Computed values

Task: estimate the r2SCAN molecular dynamics result for the recoil ejection of F from the surface of initially bare amorphous InGaZnO4, then modified (added HF: 6.0 per nm²) (kick along the outward normal to the F atom, which has 1 F-Zn and 1 F-In bonds to the surface and lies 0.38 Å below the highest atom, 1.16 nm² cell at 0 K, one trajectory after a recoil of 6.129 eV) (remark: the fragment may still share charge with the slab where its flight was stopped; a learned potential made the glass).
Answer: peak magnitude of the restoring force acting on the F recoil 2.35 eV/Å, upward shift of the fluorine atom where the force is largest 0.80 Å, angle between the flight direction and the surface normal as the F comes clear 10 degrees, kinetic energy of F parallel to the surface at the moment of escape 0.05 eV, slab kinetic energy as the F atom clears the surface 0.38 eV and max atomic displacement (slab atoms, at the time of F escape) 0.40 Å

Task: estimate the r2SCAN molecular dynamics result for the recoil ejection of F from the surface of surface-fluorinated monoclinic ZrO$_{2}$($\bar{1}$11) (F areal density 18.0 nm⁻²) (one trajectory, outermost F atom with 1 F-Zr bond to the surface given 8.559 eV at 25° from the outward surface normal, random unshadowed azimuth, cell area 1.33 nm², T = 0 K).
Answer: peak magnitude of the restoring force acting on the F recoil 3.98 eV/Å, upward shift of the fluorine atom where the force is largest 0.56 Å, angle between the flight direction and the surface normal as the F comes clear 48 degrees, kinetic energy of F parallel to the surface at the moment of escape 1.29 eV, slab kinetic energy as the F atom clears the surface 0.23 eV and max atomic displacement (slab atoms, at the time of F escape) 0.30 Å